Computed values

Q: What does ωB97M-V/SMD//B3LYP-D4 give for the first intermediate in the aqueous cleavage of the Si-O bond of Si(OH)3-OGa(OH)2(H2O) (a cluster model of a silicate of Ga) by acid hydrolysis with H3O⁺ (3 further explicit waters, etchant at 1 mol/L, associative path; at this point: adduct)?
A: The Si-O Wiberg bond order (bond to the leaving group) is 0.51, the intrinsic atomic orbital charge on the central Si is 1.90 e and the intrinsic atomic orbital charge on the leaving O is -0.84 e.

Task: estimate the ωB97M-V/SMD//B3LYP-D4 result for the second transition state in the aqueous cleavage of the Si-O bond of Si(OH)-O at a bridgehead of the cage Si(OSiH2O)3SiH (a cluster model of SiO2) by H3PO4 (3 further explicit waters, etchant at 1 mol/L, associative path; at this point: Si-O breaks and H transfer).
Answer: Si-O Wiberg bond order (bond to the leaving group) 0.40, intrinsic atomic orbital charge on the central Si 1.87 e and intrinsic atomic orbital charge on the leaving O -0.91 e

Q: What does ωB97M-V/SMD//B3LYP-D4 give for the intermediate in the aqueous cleavage of the Si-O bond of Si(OH)-O at a bridgehead of the cage Si(OSiH2O)3SiH (a cluster model of SiO2) by HF (3 further explicit waters, etchant at 1 mol/L, associative path; at this point: adduct)?
A: The Si-O Wiberg bond order (bond to the leaving group) is 0.65, the intrinsic atomic orbital charge on the central Si is 1.91 e, the intrinsic atomic orbital charge on the leaving O is -1.01 e and the Si-F Wiberg bond order (new bond) is 0.50.

Q: What does ωB97M-V/SMD//B3LYP-D4 give for the third transition state in the aqueous cleavage of the Si-O bond of Si(OSiH3)F2-OSiH3 (a cluster model of SiO2) by two HF (3 further explicit waters, etchant at 1 mol/L, its parts already together, associative path; at this point: Si-O breaks)?
A: The Si-O Wiberg bond order (bond to the leaving group) is 0.23, the intrinsic atomic orbital charge on the central Si is 2.07 e and the intrinsic atomic orbital charge on the leaving O is -0.87 e.

Q: What does ωB97M-V/SMD//B3LYP-D4 give for the second transition state in the aqueous cleavage of the Si-O bond of SiF3-OB(OH)2 (a cluster model of borosilicate glass) by HF2⁻ (3 further explicit waters, etchant at 1 mol/L, associative path; at this point: Si-O forms and H transfer)?
A: The Si-O Wiberg bond order (bond to the leaving group) is 0.64, the intrinsic atomic orbital charge on the central Si is 2.04 e, the intrinsic atomic orbital charge on the leaving O is -0.87 e and the Si-O Wiberg bond order (forming bond) is 0.06.

Task: estimate the ωB97M-V/SMD//B3LYP-D4 result for the third intermediate in the aqueous cleavage of the Si-O bond of SiF3-OB(OH)3⁻ (a cluster model of borosilicate glass) by HF with H3O⁺ (3 further explicit waters, etchant at 1 mol/L, its parts already together, associative path; at this point: adduct).
Answer: Si-O Wiberg bond order (bond to the leaving group) 0.41, intrinsic atomic orbital charge on the central Si 2.00 e and intrinsic atomic orbital charge on the leaving O -0.71 e

Task: estimate the ωB97M-V/SMD//B3LYP-D4 result for the transition state in the aqueous cleavage of the Si-O bond of Si(CH3)3-OSiH3 (a cluster model of a low-k organosilicate) by H3PO4 (3 further explicit waters, etchant at 1 mol/L, direct path with no adduct; at this point: Si-O forms, Si-O breaks and 3 H transfers).
Answer: Si-O Wiberg bond order (bond to the leaving group) 0.44, intrinsic atomic orbital charge on the central Si 1.50 e, intrinsic atomic orbital charge on the leaving O -0.91 e and Si-O Wiberg bond order (forming bond) 0.23

Task: estimate the ωB97M-V/SMD//B3LYP-D4 result for the first transition state in the aqueous cleavage of the Si-O bond of Si(OH)3-OSi(OH)3 (a cluster model of SiO2) by water (helped by H2PO4⁻) (3 further explicit waters, etchant at 1 mol/L, associative path; at this point: Si-O forms and H transfer).
Answer: Si-O Wiberg bond order (bond to the leaving group) 0.64, intrinsic atomic orbital charge on the central Si 1.88 e, intrinsic atomic orbital charge on the leaving O -1.03 e and Si-O Wiberg bond order (forming bond) 0.45

Q: What does ωB97M-V/SMD//B3LYP-D4 give for the first intermediate in the aqueous cleavage of the Si-O bond of SiF3-OSiH3 (a cluster model of SiO2) by HF with H3O⁺ (3 further explicit waters, etchant at 1 mol/L, its parts already together, associative path; at this point: adduct)?
A: The Si-O Wiberg bond order (bond to the leaving group) is 0.65, the intrinsic atomic orbital charge on the central Si is 2.06 e and the intrinsic atomic orbital charge on the leaving O is -0.99 e.

Task: estimate the ωB97M-V/SMD//B3LYP-D4 result for the first transition state in the aqueous cleavage of the Si-O bond of Si(CH3)2F-OSiH3 (a cluster model of a low-k organosilicate) by OH⁻ (3 further explicit waters, etchant at 1 mol/L, associative path; at this point: Si-O forms).
Answer: Si-O Wiberg bond order (bond to the leaving group) 0.74, intrinsic atomic orbital charge on the central Si 1.77 e, intrinsic atomic orbital charge on the leaving O -1.01 e and Si-O Wiberg bond order (forming bond) 0.06

Q: What does ωB97M-V/SMD//B3LYP-D4 give for the first intermediate in the aqueous cleavage of the Si-O bond of SiF3-OSO2OH (a cluster model of SiO2 in sulfuric acid) by water (helped by H3PO4) (3 further explicit waters, etchant at 1 mol/L, associative path; at this point: adduct)?
A: The Si-O Wiberg bond order (bond to the leaving group) is 0.65, the intrinsic atomic orbital charge on the central Si is 2.05 e and the intrinsic atomic orbital charge on the leaving O is -0.96 e.

Q: What does ωB97M-V/SMD//B3LYP-D4 give for the third transition state in the aqueous cleavage of the Si-O bond of Si(OH)2F-OSi(OH)3 (a cluster model of SiO2) by water (helped by F⁻) (3 further explicit waters, etchant at 1 mol/L, associative path; at this point: Si-O breaks and H transfer)?
A: The Si-O Wiberg bond order (bond to the leaving group) is 0.20, the intrinsic atomic orbital charge on the central Si is 1.96 e and the intrinsic atomic orbital charge on the leaving O is -0.90 e.

Task: estimate the ωB97M-V/SMD//B3LYP-D4 result for the first transition state in the aqueous cleavage of the Si-O bond of Si(C3H7)(OH)2-OSiH3 (a cluster model of a low-k film or a silane's monolayer) by water (helped by H3PO4) (3 further explicit waters, etchant at 1 mol/L, associative path; at this point: Si-O forms).
Answer: Si-O Wiberg bond order (bond to the leaving group) 0.59, intrinsic atomic orbital charge on the central Si 1.75 e, intrinsic atomic orbital charge on the leaving O -1.00 e and Si-O Wiberg bond order (forming bond) 0.25

Q: What does ωB97M-V/SMD//B3LYP-D4 give for the second transition state in the aqueous cleavage of the Si-O bond of Si(OSi(OH)3)F2-OSi(OH)3 (a cluster model of SiO2) by H3PO4 (3 further explicit waters, etchant at 1 mol/L, associative path; at this point: Si-O breaks and 2 H transfers)?
A: The Si-O Wiberg bond order (bond to the leaving group) is 0.40, the intrinsic atomic orbital charge on the central Si is 2.00 e and the intrinsic atomic orbital charge on the leaving O is -0.91 e.

Task: estimate the ωB97M-V/SMD//B3LYP-D4 result for the third transition state in the aqueous cleavage of the Si-O bond of SiF3-OB(OH)2 (a cluster model of borosilicate glass) by water (helped by H3PO4) (3 further explicit waters, etchant at 1 mol/L, associative path; at this point: H transfer).
Answer: Si-O Wiberg bond order (bond to the leaving group) 0.44, intrinsic atomic orbital charge on the central Si 2.03 e and intrinsic atomic orbital charge on the leaving O -0.78 e

Task: estimate the ωB97M-V/SMD//B3LYP-D4 result for the first intermediate in the aqueous cleavage of the Si-O bond of Si(NH2)3-OSiH3 (a cluster model of silicon oxynitride) by HF2⁻ (3 further explicit waters, etchant at 1 mol/L, associative path; at this point: adduct).
Answer: Si-O Wiberg bond order (bond to the leaving group) 0.62, intrinsic atomic orbital charge on the central Si 1.80 e, intrinsic atomic orbital charge on the leaving O -1.02 e and Si-F Wiberg bond order (new bond) 0.47

Q: What does ωB97M-V/SMD//B3LYP-D4 give for the second transition state in the aqueous cleavage of the Si-O bond of Si(OPO(OH)2)(OSiH3)2-OSiH3 (a cluster model of SiO2) by acid hydrolysis with H3O⁺ (3 further explicit waters, etchant at 1 mol/L, associative path; at this point: H transfer)?
A: The Si-O Wiberg bond order (bond to the leaving group) is 0.46, the intrinsic atomic orbital charge on the central Si is 1.89 e and the intrinsic atomic orbital charge on the leaving O is -0.88 e.

Task: estimate the ωB97M-V/SMD//B3LYP-D4 result for the first intermediate in the aqueous cleavage of the Si-O bond of Si(OH)2-O in the ring Si(OH)2O(Si(OH)2O) (a cluster model of strained SiO2) by HF with H3O⁺ (3 further explicit waters, etchant at 1 mol/L, its parts already together, associative path; at this point: adduct).
Answer: Si-O Wiberg bond order (bond to the leaving group) 0.48, intrinsic atomic orbital charge on the central Si 1.95 e, intrinsic atomic orbital charge on the leaving O -0.86 e and Si-F Wiberg bond order (new bond) 0.54

Q: What does ωB97M-V/SMD//B3LYP-D4 give for the first transition state in the aqueous cleavage of the Si-O bond of SiH(OSiH3)2-OSiH3 (a cluster model of hydrogen silsesquioxane) by acid hydrolysis with H3O⁺ (3 further explicit waters, etchant at 1 mol/L, associative path; at this point: Si-O forms and H transfer)?
A: The Si-O Wiberg bond order (bond to the leaving group) is 0.72, the intrinsic atomic orbital charge on the central Si is 1.63 e, the intrinsic atomic orbital charge on the leaving O is -1.00 e and the Si-O Wiberg bond order (forming bond) is 0.35.

Task: estimate the ωB97M-V/SMD//B3LYP-D4 result for the 2nd intermediate of Si-O scission in SiO$_2$ wet etching (etchant H$_3$PO$_4$, water solvent, cluster model SiF$_3$-OSiH$_3$) (3 further explicit waters, etchant at 1 mol/L, associative path; at this point: adduct).
Answer: Si-O Wiberg bond order (bond to the leaving group) 0.55, intrinsic atomic orbital charge on the central Si 1.95 e and intrinsic atomic orbital charge on the leaving O -1.00 e

Q: What does ωB97M-V/SMD//B3LYP-D4 give for the second transition state in the aqueous cleavage of the Si-O bond of Si(OH)3-OAs(OH)2 (a cluster model of arsenic-doped oxide) by HF (3 further explicit waters, etchant at 1 mol/L, associative path; at this point: Si-O breaks and H transfer)?
A: The Si-O Wiberg bond order (bond to the leaving group) is 0.40, the intrinsic atomic orbital charge on the central Si is 1.90 e and the intrinsic atomic orbital charge on the leaving O is -0.85 e.

Task: estimate the ωB97M-V/SMD//B3LYP-D4 result for the transition state in the aqueous cleavage of the Si-O bond of Si(CH3)3-OSi(OH)3 (a cluster model of a silylated oxide or low-k film) by NH3 (3 further explicit waters, etchant at 1 mol/L, direct path with no adduct; at this point: Si-N forms and Si-O breaks).
Answer: Si-O Wiberg bond order (bond to the leaving group) 0.08, intrinsic atomic orbital charge on the central Si 1.50 e, intrinsic atomic orbital charge on the leaving O -1.05 e and Si-N Wiberg bond order (forming bond) 0.54

Task: estimate the ωB97M-V/SMD//B3LYP-D4 result for the first transition state in the aqueous cleavage of the Si-O bond of Si(OH)F2-OSiH3 (a cluster model of SiO2) by HF with H3PO4 (3 further explicit waters, etchant at 1 mol/L, its parts already together, associative path; at this point: Si-F forms and H transfer).
Answer: Si-O Wiberg bond order (bond to the leaving group) 0.74, intrinsic atomic orbital charge on the central Si 2.02 e, intrinsic atomic orbital charge on the leaving O -1.02 e and Si-F Wiberg bond order (forming bond) 0.18

Q: What does ωB97M-V/SMD//B3LYP-D4 give for the second transition state for cleavage of the Si–O bond in the SiO$_2$ cluster model Si(OSiH$_3$)$_2$(OH)-OSiH$_3$ by NH$_2$O⁻ in water (3 further explicit waters, etchant at 1 mol/L, associative path; at this point: Si-O forms)?
A: The Si-O Wiberg bond order (bond to the leaving group) is 0.60, the intrinsic atomic orbital charge on the central Si is 1.81 e, the intrinsic atomic orbital charge on the leaving O is -1.03 e and the Si-O Wiberg bond order (forming bond) is 0.14.